DFT results

When Nb8Pd (space group Fmmm, no. 69) is calculated with DFT-r2SCAN, the density of states N(E) averaged over approximately EF ± 0.2 eV is 0.922 states/eV per atom, the arithmetic mean of the Voigt and Reuss shear moduli is 51.91 GPa, the Young's modulus E in the Hill approximation is 142.2 GPa, the Poisson's ratio (Hill) is 0.370, the polycrystalline longitudinal sound velocity is 5.318 km/s and the shear sound speed (polycrystalline) is 2.415 km/s.

We ran optPBE-vdW on RuRh2Ga3 (space group P4/mmm) and found that its density of states N(E) averaged over approximately EF ± 0.2 eV is 0.329 states/eV per atom.

We ran DFT-PBEsol on Mn2N (space group P42/mnm) and found that its density of states N(E) averaged over approximately EF ± 0.2 eV is 0.750 states/eV per atom, its spin polarization near the Fermi level is -7.10 % and its largest on-site spin moment is 1.751 μ_B. Measurements on Mn2N (orthorhombic, Pbcn) find an ordered moment of 1.6 μB (for Mn, 120 K).

We ran PBEsol+SOC on CaLaPd2As2 (space group P-3m1, no. 164) (on the lattice of BaLaPd2As2) and found that its density of states N(E) averaged over approximately EF ± 0.2 eV is 0.251 states/eV per atom.

When Co3AgAu3 (space group I4mm, no. 107) is calculated with DFT-r2SCAN, the density of states N(E) averaged over approximately EF ± 0.2 eV is 0.564 states/eV per atom, the spin polarization near the Fermi level is -57.21 % and the largest on-site spin moment is 2.044 μ_B.

We ran r2SCAN+SOC on GeSi2 (space group P6222) and found that its density of states N(E) averaged over approximately EF ± 0.2 eV is 0.349 states/eV per atom.

We ran DFT-HSE06 on ZrIn6 (space group Fm-3m, no. 225) and found that its density of states N(E) averaged over approximately EF ± 0.2 eV is 0.437 states/eV per atom.

We ran MS-PBEl on MgPtPd2 (space group P4/mmm) and found that its density of states N(E) averaged over approximately EF ± 0.2 eV is 0.972 states/eV per atom and its average Fermi velocity is 3.867 10⁵ m/s.

When CaTiIrAl (space group P4/nmm, no. 129) (-0.5% biaxial strain in the (110) plane) is calculated with DFT-PBEsol (remark: doubtful: the average over energy may be far from the value at the Fermi level itself, and can even change the other way), the density of states N(E) averaged over approximately EF ± 0.2 eV is 0.328 states/eV per atom.

When B2 TiRu (-1.5% uniaxial strain along [111]) is calculated with DFT-PBEsol, the density of states N(E) averaged over approximately EF ± 0.2 eV is 0.263 states/eV per atom, the average Fermi velocity is 6.946 10⁵ m/s, the energy relative to the unstrained structure is 2.675 meV atom⁻¹ and the uniaxial stress (tension positive) is -3.902 GPa.

We ran DFT-r2SCAN on CuAl2-type iron digermanide (+4.5% shear strain between [110] and [001]) and found that its density of states N(E) averaged over approximately EF ± 0.2 eV is 0.405 states/eV per atom, its spin polarization near the Fermi level is -8.87 % and its largest on-site spin moment is 1.950 μ_B. When unstrained FeGe2 (I4/mcm) is measured, the ordered moment is 1 μB (for Fe, 4.2 K, approximate).

When VSnS3Se (space group Pm) (on the lattice of TaSnS3Se) is calculated with rev-vdW-DF2, the density of states N(E) averaged over approximately EF ± 0.2 eV is 0.426 states/eV per atom, the spin polarization near the Fermi level is 30.08 % and the largest on-site spin moment is 0.542 μ_B.

We ran r2SCAN+rVV10 on SiMnSe4 (space group C2/m, no. 12) and found that its density of states N(E) averaged over approximately EF ± 0.2 eV is 0.129 states/eV per atom, its spin polarization near the Fermi level is 22.70 %, its arithmetic mean of the Voigt and Reuss shear moduli is 21.94 GPa, its Young's modulus E in the Hill approximation is 54.68 GPa, its largest on-site spin moment is 3.252 μ_B and its Poisson's ratio (Hill) is 0.246.

When Zr2Ti4GeAs2 (space group Amm2, no. 38) (+3% biaxial strain in the (001) plane) is calculated with DFT-PBEsol (remark: doubtful: the average over energy may be far from the value at the Fermi level itself, and can even change the other way), the density of states N(E) averaged over approximately EF ± 0.2 eV is 0.479 states/eV per atom.

We ran TASK on rutile ruthenium oxide (+1.5% shear strain between [110] and [001]) and found that its density of states N(E) averaged over approximately EF ± 0.2 eV is 0.515 states/eV per atom.

When corundum-type titanium sesquioxide (space group R-3c, no. 167) is calculated with DFT-r2SCAN, the density of states N(E) averaged over approximately EF ± 0.2 eV is 0.454 states/eV per atom.